According to TM, a Pt dopant on a Rh site in Rh₂ScSi₂ [I4/mmm, tetragonal] (1 out of 10) has a DOS within ~0.4 eV of E_F of 0.435 states/eV per atom.

At the MS1 level, AsCaPPd₂ [I4mm, tetragonal] shows a DOS within ~0.4 eV of E_F of 0.397 states/eV per atom.